Simulation summary

| compound | case | functional | remark | initial-state ΔBE(Zn 1s) vs. the Zn mean in the defect-free film [eV] | initial-state contribution to the Zn 1s binding energy shift, referenced to the same atom with no defect present [eV] |
|---|---|---|---|---|---|
| low-density a-InGaZnO4 (ρ = 4.75 g/cm³) | Zn atom (bonded to 4 O; 2.98 Å from the defect) at interstitial H (charge -1; as a hydroxyl; nearest metals Ga at 2.3 Å, In at 2.6 Å, Zn at 3.0 Å, Ga at 3.1 Å and In at 3.1 Å) | r2SCAN meta-GGA | not checked against measurements; a learned potential made the glass; metals trap two of the electrons, and in HSE06 such forms are almost never as stable as charge +1; without the cell's charged background, about 0.2 eV higher per unit of positive charge; with the core hole its sign may differ | -0.43 | -0.23 |
| amorphous In-Ga-Zn oxide (In:Ga:Zn = 4:2:3) | Zn atom (bonded to 3 O; to 4 O without the defect; 2.62 Å from the defect) at an O vacancy (charge 0; the missing O was bonded to 2 In and 2 Zn; nearest metals In at 1.7 Å, In at 2.2 Å, Zn at 2.2 Å, Zn at 2.6 Å and In at 3.4 Å) | r2SCAN meta-GGA | not checked against measurements; a learned potential made the glass; with the core hole its sign may differ | 0.74 | 0.43 |
| amorphous In-Zn-O with In:Zn = 1:1 | Zn atom (bonded to 4 O; 2.28 Å from the defect) at an O vacancy (charge +2; the missing O was bonded to 1 In and 3 Zn; nearest metals Zn at 2.3 Å, Zn at 2.3 Å, Zn at 2.5 Å, In at 2.5 Å and Zn at 3.0 Å) | r2SCAN meta-GGA | not checked against measurements; a learned potential made the glass; without the cell's charged background, about 0.2 eV higher per unit of positive charge; with the core hole its sign may differ | 0.58 | 0.75 |
| amorphous In-Ga-Zn-O (In:Ga:Zn = 1:3:2) | Zn atom (bonded to 6 O; to 4 O without the defect; 3.99 Å from the defect) at an O vacancy (charge +2; the missing O was bonded to 3 Ga; nearest metals Ga at 1.7 Å, Ga at 1.9 Å, Zn at 3.1 Å, Zn at 3.3 Å and Ga at 3.4 Å) | r2SCAN meta-GGA | not checked against measurements; a learned potential made the glass; includes a lasting rearrangement of the glass; without the cell's charged background, about 0.2 eV higher per unit of positive charge; with the core hole its sign may differ | 0.56 | 0.01 |